DFT results

Compound; Space group; Case; Method; Remark; Result; observed
HfKCsCl₆; P2₁/m; -; r2SCAN; -; formation energy per atom -2.3 eV per atom; -
CsCl-type GaNi; -; -; r2SCAN; -; "solar-weighted absorptance of a planar surface 39 %; Q_LSP (−ε′/ε″) at 555 nm 0.00; 555 nm reflectivity 44 %; luminous transmittance in daylight (10 nm film) 34 %; 555 nm reflectivity contrast between light polarizations 0 points; ratio of the second-largest to the largest principal plasma energy 1"; -
NbScC₂; R-3m; -; r2SCAN; -; bulk resistivity at room temperature 25 μΩ·cm; -
In₄Tl₄PtSr₂; P4/mmm; -; a learned potential, harmonic, on a structure that the potential relaxed and DFT didn't; -; "frequency of the softest zone-centre optic mode with a machine-learning interatomic potential (negative when imaginary) 33 cm-1; ω_max(Γ) (MLIP, no LO-TO splitting) 162 cm-1; minimum phonon frequency over cell-doubling q-points with a machine-learned interatomic potential (negative values denote imaginary frequencies) -21 cm-1; frequency of the most unstable phonon mode with a machine-learned interatomic potential (negative, or 0 if all modes are stable) -21 cm-1; highest phonon frequency from a machine-learned interatomic potential 167 cm-1"; -
Pt₂Ca₂Sb; C2/c; -; r2SCAN; -; formation energy per atom -1.1 eV per atom; -
Ag₃Li₉Sb₄; P-43m; -; r2SCAN; -; atomic volume 18 A^3/atom; -
AuAlS2; R-3m; -; r2SCAN; -; magnetic moment per atom 0.0 μB/atom; -
Cu₂BaGe₂; I4/mmm; -; PBEsol; -; "ρ 7.01 g/cm3; DOS at the Fermi level 0.39 per eV per atom"; -
InGe₂SCl; P3m1; -; vdW-DF3-opt2; -; "ρ 4.15 g/cm3; energy relative to competing phases 91 meV per atom"; -
MoO₂Cl₂; Pna2₁; -; at 0 K, r2SCAN; -; "maximum r_ij^S 8.69 pm/V; highest clamped EO figure of merit n³r 62.8 pm/V; best-direction ratio of clamped n³r to the dielectric constant along the field 11.36 pm/V"; -
SrCd2Sb2; P-3m1; -; G0W0 with spin-orbit coupling; -; computed band gap 0.4 eV; -
anti-Th3P4-type Y₄Sb₃; -; -; r2SCAN; -; "largest local moment 0.31 μ_B; magnetisation μ_0M 0.16 T; magnitude of the spin polarization at the Fermi level 27 %; lowest energy among non-FM spin configurations, referenced to FM 12 meV per magnetic atom"; -
beta-MnS; F-43m; -; r2SCAN+rVV10; -; "hole effective mass in the heaviest direction 3.77 m₀; VB1–VB2 splitting at the VBM 0.35 eV; minimum CB to CB+1 separation ΔE_min around the CBM 0.63 eV; minimum splitting between the top two valence bands near the VBM 0.00 eV"; -
In₂BaBr₄; I-42d; -; r2SCAN+rVV10; -; formation energy per atom -1.5 eV per atom; -
Li2PdH2; I4/mmm; -; r2SCAN; -; "maximum zone-center phonon frequency without the nonanalytic correction 1823 cm-1; wavenumber of the softest optical phonon 265 cm-1; H vibrational wavenumber (in phase with its own images) 1063 cm-1"; -
RbH₂I₂Br; Imm2; -; r2SCAN+rVV10; -; formation energy per atom -0.7 eV per atom; -
CsLiMgAs; P-3m1; -; r2SCAN; -; magnetic moment per atom 0.0 μB/atom; -
elpasolite GaKRb₂F₆; -; -; HSE06; -; computed minimum direct band gap 8.46 eV; -
KSrAu2Sb2; P-6m2; -; PBEsol; -; square-wire resistivity ρ (w = 8 nm, T = 300 K) 36.2 μΩ·cm; -
Li3Ce3RuSi2; Amm2; -; r2SCAN; -; atomic volume 22 A^3/atom; -
SnRbSb; P6₃mc; -; r2SCAN; -; magnetic moment per atom 0.0 μB/atom; -
TlAsS2; R-3; -; HSE06 with spin-orbit coupling; -; computed band gap 2.0 eV; TlAsS2 (lorandite, P21/c): band gap = 1.8 eV
Al₂Se₃; Cc; -; HSE06; -; computed band gap 2.9 eV; band gap = 3.1 eV (α, monoclinic)
AlCuLi₂; F-43m; -; linear response in r2SCAN; -; electron-phonon coupling constant λ (r2SCAN) 0.37; -
NbLiF₆; R-3; -; r2SCAN; -; ε_∞ (r2SCAN) 2.30; -
Mo₂WTe₂O₁₅; P1; -; r2SCAN; without LO-TO splitting; highest Γ-point phonon frequency 1021 cm-1; -
NaRe2O6; Fm-3m; wavelength: 633, thickness: 10; r2SCAN; -; "smallest principal value of ħω_p 6.10 eV; width of the transparency window above the lowest plasmon 0.90 eV; 633 nm reflectivity 93 %; Q_LSP (−ε′/ε″) at 633 nm 9.77; L* 94; red–green coordinate a* -19"; -
Rh₂MnMo; P4/mmm; double counting: fixed, kelvin: 600; PBEsol+DMFT at 600 K with a fixed double counting; -; percentage of magnetic-ion-derived states at the poorer edge of the DMFT gap E_g, reported as 0 if E_g is zero or set by a wide band 0.0 %; -
AgC₂O₂; C2/m; -; r2SCAN; -; atomic volume 13 A^3/atom; -
In₂Pd₄MgSi; P4/mmm; -; r2SCAN; -; "solar-weighted absorptance of a planar surface 33 %; Q_LSP (−ε′/ε″) at 800 nm 1.14; 800 nm reflectivity 74 %; luminous transmittance in daylight (10 nm film) 38 %; 800 nm reflectivity contrast between light polarizations 24 points"; -
Zr₂Te₄O₁₁Br₂; P-1; -; r2SCAN+rVV10; -; "lowest optical phonon frequency at Γ 49 cm-1; maximum phonon frequency ω_max at Γ (with NAC) 933 cm-1; smallest principal static dielectric constant 11.68"; -
beta-HgAg₂I₄; -; -; r2SCAN+rVV10; -; formation energy per atom -0.3 eV per atom; -